DFT results

We ran DD-PBE0 on HSE06 geometries on a Hf vacancy defect in baddeleyite-type HfO$_{2}$ (charge +1, spin 1/2, about C1 symmetry, nucleus: O with 2 O at 1.41 to 1.43 Å and 1 Hf at 2.68 Å, part of the defect, 3.16 Å from the atom with the most spin) (remark: a lower, rearranged state exists; the state is in doubt) and found that its isotropic part of the ¹⁷O hyperfine tensor is -2.58 MHz, its anisotropic ¹⁷O hyperfine coupling constant b (A∥ = a + 2b) is -0.48 MHz, its ¹⁷O NQCC is 21.9 MHz and its site spin magnetisation (Voronoi-cell integration) is 0.003 electrons.
We ran r2SCAN + Kubo-Greenwood on PBEsol geometries on randomly placed P atoms on Cu sites in Cu (Fm-3m) (5.8 per 100 lattice sites, atoms at rest, averaged over directions) (remark: not checked against measurements) and found that its residual resistivity ρ$_{0}$ is 33.7 uOhm cm and its ratio of residual resistivity ρ$_{0}$ to defect content is 5.8 μΩ cm per % of sites.
We ran PBE0-D3(BJ)//ωB97X-D3(BJ) on the gas-phase dissociative electron attachment e⁻ + Zn(allyl)Me → Zn(allyl) + CH3⁻ (remark: not checked against measurements) and found that its thermodynamic threshold (T = 0 K) is 2.98 eV.
We ran r²SCAN on the (211) surface of Si (Fd-3m) (18.9 Å slab, relaxed in the 1×1 cell, a cut that shares one atomic plane's atoms between the two sides, for the Si atom 1.16 Å below the outermost atom) (remark: may depend on the slab's thickness; the slab may have begun to change phase, so it may depend on the thickness) and found that its out-of-plane displacement Δz from the bulk site (positive outward) is -0.42 angstrom, its lateral atomic relaxation from the bulk-truncated position is 0.68 angstrom, its Bader effective charge Q is -0.14 e and its nearest-neighbour Si-Si distance is 2.36 angstrom.
When an O atom (neighbours Zn at 1.93 Å (which has 4 O), Ga at 1.99 Å (5 O), In at 2.15 Å (5 O), In at 2.21 Å (4 O); 3.57 Å from the defect) at an O vacancy holding one H (charge 0; as H on metal; the missing O was bonded to 1 In and 2 Ga; nearest metals Ga at 1.9 Å, In at 2.6 Å, Ga at 2.7 Å, In at 3.0 Å and In at 3.6 Å) in a-InGaZnO (In:Ga:Zn = 1:2:1) is calculated with LAK on r2SCAN geometries (remark: a learned potential made the glass; this form is never the stable one in HSE06), the s-projected atomic spin population (PAW sphere) is 0.006 electrons and the p component of the local spin magnetization in the PAW sphere is 0.055 electrons.
When an H atom (of a hydroxyl; nearest O at 0.971 and 2.23 Å; its O has Zn at 2.04 Å (which has 4 O), In at 2.13 Å (5 O), Zn at 2.36 Å (5 O)) at interstitial H (charge +1; as a hydroxyl; nearest metals Zn at 2.4 Å, Zn at 2.5 Å, In at 2.6 Å, Zn at 2.7 Å and Zn at 3.0 Å) in a-InGaZnO (In:Ga:Zn = 1:3:2) is calculated with LAK on r2SCAN geometries (remark: such values missed their lab check, which had only other elements; a learned potential made the glass), the ²H C_Q is 0.283 MHz and the EFG asymmetry parameter η is 0.04.
We ran harmonic transition-state theory on RPBE//rev-vdW-DF2 on the reaction C6H6* → cyclo[CCHCHCHCHCH]* + H* on Si-terminated C54-TiSi2(111) (remark: the reactant is unbound in this method, so this means little) and found that its log10 k$_{fwd}$ (s⁻¹) at 200 °C is 0.3, its log10 k$_{fwd}$ (s⁻¹) at 300 °C is 2.3 and its log10 k$_{fwd}$ (s⁻¹) at 400 °C is 3.8.
When the Ru(0001)/RuAl(110) contact with hcp Ru below and CsCl-type RuAl above (ordered bottom → top, 10:5 lateral supercell, strained ≤2.5%, close-packed directions in parallel) is calculated with RPBE (remark: the same calculation in r2SCAN missed its lab check; an idealized interface), the work of adhesion between the lower Ru and the upper RuAl is 3.90 J/m^2.
When wz-ZnO ((0001) film, ε$_{xx}$ = ε$_{yy}$ = -1%) is calculated with r²SCAN (remark: not checked against measurements), the longitudinal bulk acoustic wave velocity along the c axis, open circuit is 6.68 km/s.
We ran r²SCAN on the 12 O atoms (those within 4 Å of the defect) at interstitial H (charge -1; as H on metal; nearest metals Zn at 1.7 Å, In at 1.8 Å, Zn at 2.9 Å, In at 3.2 Å and Ga at 3.3 Å) in amorphous InGaZnO4 of low density (4.75 g/cm³) (remark: not checked against measurements; a learned potential made the glass; usually not the lowest form at this charge; without the cell's charged background, about 0.2 eV higher per unit of positive charge) and found that its average defect-induced change in the initial-state O 1s binding energy of the same atoms is -0.12 eV.
When the surface reaction N$_{2}$H$_{4}$* + F* ⟶ NH$_{2}$NH* + HF* on the N/Ti-terminated TiN(100) slab is calculated with harmonic transition-state theory on r2SCAN+rVV10//rev-vdW-DF2 (remark: the same calculation in rev-vdW-DF2 missed its lab check on barriers; freeing the products takes more than this barrier; only an estimate, as no saddle converged; a reactant or product has no intact minimum), the log10 k$_{fwd}$ (s⁻¹ per site, unit coverages) at 200 °C is 0.8, the log10 k$_{fwd}$ (s⁻¹ per site, unit coverages) at 300 °C is 3.0 and the log10 k$_{fwd}$ (s⁻¹ per site, unit coverages) at 400 °C is 4.5.
We ran PBEsol ΔSCF on r2SCAN+rVV10 geometries on a C atom (bonded to O and Cr, and to 2 Ru and Al of the surface; one of 4 alike) of intact adsorbed Cr(CO)6 on bare RuAl(110) (coverage 1.00 per nm²) (remark: not checked against measurements; at best metastable, as a reacted form is lower) and found that its C 1s CLS with the bare substrate's work function added, vs. gaseous Cr(CO)$_{6}$ (C site bonded to O and Cr) is -3.29 eV.
We ran r2SCAN with HSE06 band edges on Al in an interstitial position in B1 N1 (F$\bar{4}$3m) (at the chemical-potential limit giving the lowest formation energy, Δμ(Al) = -0.63 eV (elemental reference)) (remark: a lower state may be missing; the guest may have taken a host atom's site; not converged with the cell's size; not checked against measurements) and found that its E$_{form}$ at the VBM (q = -1) is 18.06 eV.
When the etch reaction SnO2(s) + 4 CH3COOH(g) → Sn(CH3COO)4(g) + 2 H2O(g) of bulk SnO2 (P42/mnm) is calculated with HSE06-D3(BJ)//r2SCAN+rVV10 (remark: only r2SCAN+rVV10 has a lab check's verdict), the overall ΔE per removed atom is 0.55 eV.
When Nb adatom on free-standing single-layer 1H-MoS$_{2}$ with a 21.8° tilt boundary of 5- and 7-fold rings containing S-S bonds is calculated with HSE06+rVV10 on r2SCAN+rVV10 geometries (remark: the same calculation in r2SCAN+rVV10 missed its lab check), the E$_{sheet}$ + E$_{free}$ atom − E$_{sheet}$+atom at the most stable site is 9.29 eV and the ΔE at the most stable site, relative to an adatom on the defect-free sheet is -6.60 eV.
When the reaction Si2* → 2 Si* on Si-terminated tetragonal MoSi2(112) is calculated with harmonic transition-state theory on rev-vdW-DF2 (remark: this method missed its lab check on barriers; the saddle has no imaginary mode on a rigid slab; the surface itself rearranges), the log10 of the backward rate constant in site⁻¹ s⁻¹ at 300 °C and unit coverages is 11.1.
We ran HSE06 on r2SCAN geometries on an O atom (bonded to 3 In and 1 Zn at 1.95 to 2.29 Å) in a-InGaZnO (In:Ga:Zn = 2:1:2) (sample 3, generated by quenching, no defect introduced) (remark: such values missed their lab check; a learned potential made the glass) and found that its C_Q(¹⁷O) is -2.48 MHz.
When an unsupported 8-cation-layer (101) slab cleaved from ferroelectric o-Hf$_{0.5}$Zr$_{0.5}$O$_{2}$ (Pca21) (polar axis c, Hf and Zr in alternate planes, at -3% biaxial strain, with 1 × (OH⁻ added on the positive face and H⁺ added on the negative face) per 35 Å² cell) is calculated with r2SCAN+rVV10 (remark: not checked against measurements), the out-of-plane distance between metal-ion layers 7 and 8, numbered from the positively poled face is 1.712 angstrom.
When wz-GaN with a cation-site La concentration of 8.33% ((0001) film, -3% biaxial strain, one Ga$_{44}$La$_{4}$N$_{48}$ SQS, lowest-barrier unconstrained switching path found, 48 f.u.) is calculated with GGA-PBEsol (remark: not checked against measurements), the energy barrier for polarization reversal is 88.3 meV per formula unit.
When gaseous RuOF4 (N$_{2}$ bath gas at 100 Pa, reactant at 10 Pa) is calculated with PBE0-D3(BJ) (remark: not checked against measurements), the log10 of the equilibrium monomer fraction at 100 °C, per formula unit is 0.0, the log10 of the equilibrium monomer fraction at 200 °C, per formula unit is 0.0, the log10 of the equilibrium monomer fraction at 300 °C, per formula unit is 0.0 and the log10 of the equilibrium monomer fraction at 400 °C, per formula unit is 0.0.
When the aqueous cleavage of the Ge-Si bond of GeH(OH)2-SiH3 (a cluster model of SiGe) by water (3 further explicit waters, in pure water, direct path with no adduct) is calculated with PBE0-D3(BJ)/SMD//B3LYP-D4 (remark: this method missed its lab check), the ΔG(separated reactants → reactant complex) at 25 °C is 7.5 kJ/mol, the relative free energy of the first TS at 25 °C (Ge–O formation, Ge–Si rupture and H transfer, separated reactants taken as zero) is 156.1 kJ/mol, the free energy at 25 °C of the bond-cleaved intermediate with a new group on the centre, relative to the isolated reactants is 146.6 kJ/mol and the free energy of the product complex with respect to the isolated reactants at 25 °C is -2.7 kJ/mol.
When an W atom dissolved interstitially in amorphous Ru$_{50}$Ta$_{50}$ (largest-void insertion with ionic relaxation, mean of the per-site values) is calculated with r²SCAN (remark: a learned potential made the glass), the Bader charge of W at the saddle point of the lowest-barrier hop is -0.10 e, the atoms-in-molecules (AIM) volume of W at the saddle of the easiest diffusion jump is 17.7 Å³, the magnetic moment on W at the transition state for the lowest-energy-barrier hop is 0.0 μB and the nearest-neighbour distance of W at the saddle point of the lowest-barrier hop is 2.46 angstrom.
We ran PBE0-D3(BJ)/SMD//B3LYP-D4 on wet-chemical Ge-Si bond oxidation in native-oxide-capped SiGe (cluster model Ge(OSiH$_{3}$)$_{2}$(SiH$_{3}$)-SiH$_{3}$) by aqueous HO$_{2}$⁻ (3 additional explicit water molecules, 1 M etchant, stepwise oxidation, alternative to the lowest pathway found) (remark: this method missed its lab check; rough, as a constrained structure stands in for a saddle; ωB97M-V's barriers for Ge and SiGe are far above those from measured etch rates) and found that its Δ‡G at 25 °C (greatest increase from the reactants or any preceding local minimum) is 27.2 kJ/mol.
We ran ωB97M-V/SMD//B3LYP-D4 on HF-induced Ge-H cleavage in GeH(GeH$_{3}$)$_{2}$-H (Ge cluster model, aqueous) (direct mechanism with no adduct intermediate, 6 additional explicit waters, etchant concentration 1 mol/L) (remark: this method missed its lab check) and found that its ΔG(separated reactants → reactant complex) at 25 °C is 29.1 kJ/mol, its free energy change at 25 °C from the separate reactants to the transition state for Ge-F bond making, Ge-H bond breaking and H transfer is 136.9 kJ/mol and its free energy of the product complex with respect to the isolated reactants at 25 °C is 21.0 kJ/mol.